r2SCAN predicts that an O atom (bonded to 1 In, 2 Ga and 1 Zn; 3.96 Å from the defect) at interstitial H (charge -1; as H on metal; nearest metals Zn at 1.7 Å, Ga at 1.9 Å, In at 3.0 Å, In at 3.3 Å and Zn at 3.4 Å) in InGaZnO4 in the amorphous phase (remark: not checked against measurements; a learned potential made the glass; usually not the lowest form at this charge; without the cell's charged background, about 0.2 eV higher per unit of positive charge; with the core hole its sign may differ) has an initial-state O 1s core-level binding energy shift relative to the O average in the defect-free film of 0.04 eV and an initial-state oxygen 1s core-electron binding energy minus that of the same atom without the defect of -0.50 eV.